DFT results

C₁₂H₁₂N₂Te₂ (P1̄), at 8 GPa / r²SCAN+D3(BJ) (remark: without LO-TO splitting) / highest optical phonon frequency at Γ: 3303 cm⁻¹
nickel aluminum silicide (Ni₁₂AlSi₃) (P4/mmm) / DFT-PBEsol (remark: without LO-TO splitting) / highest optical phonon frequency at Γ: 347 cm⁻¹
Ti-Ta-Mo compound TiTa₄Mo (F4̄3m) / vdW-DF2 (remark: without LO-TO splitting) / highest optical phonon frequency at Γ: 262 cm⁻¹
GeSiO4 (I41md), +1.5% biaxial strain in the (001) plane / DFT-r2SCAN (remark: without LO-TO splitting) / highest optical phonon frequency at Γ: 886 cm⁻¹
ClF₆Na (R3̄m) / SevenNet-0 (machine-learned potential) (remark: without LO-TO splitting) / highest optical phonon frequency at Γ: 542 cm⁻¹
Hf-Ti-Mo compound Hf₄TiMo (Amm2) / PET-OMat-S (machine-learned potential) (remark: without LO-TO splitting) / highest optical phonon frequency at Γ: 173 cm⁻¹
MgZn3S4 (P3m1) / DFT-PBEsol (remark: without LO-TO splitting) / highest optical phonon frequency at Γ: 390 cm⁻¹
rubidium magnesium chromium iodide (RbMgCrI₆) (P312) / PET-OMat-S (machine-learned potential) (remark: without LO-TO splitting) / highest optical phonon frequency at Γ: 232 cm⁻¹
magnesium gallium oxide (Mg₃Ga₂O₆) (R3m) / SevenNet-l3i5 (machine-learned potential) (remark: without LO-TO splitting) / highest optical phonon frequency at Γ: 640 cm⁻¹
Cu2TeS (Cmc21) / DFT-PBEsol (remark: without LO-TO splitting) / highest optical phonon frequency at Γ: 304 cm⁻¹
palladium hafnium germanide (Pd₆HfGe₄) (P6̄m2) / DFT-PBEsol (remark: without LO-TO splitting) / highest optical phonon frequency at Γ: 272 cm⁻¹
Pb4SeSTe2 (I-4) / SevenNet-l3i5 (machine-learned potential) (remark: without LO-TO splitting) / highest optical phonon frequency at Γ: 146 cm⁻¹
sodium aluminum arsenide (Na₂Al₂As₃) (P2₁/c), +2.4% biaxial strain in the (010) plane / DFT-PBEsol (remark: without LO-TO splitting) / highest optical phonon frequency at Γ: 365 cm⁻¹
C₅H₄P₂O₃Te₂ (P1̄) / rVV10 (remark: without LO-TO splitting) / highest optical phonon frequency at Γ: 2332 cm⁻¹
LiNOSi (Pmmn) / DFT-PBEsol (remark: without LO-TO splitting) / highest optical phonon frequency at Γ: 833 cm⁻¹
AuIO₂Sr₂ (R3̄m) / DFT-r2SCAN (remark: without LO-TO splitting) / highest optical phonon frequency at Γ: 591 cm⁻¹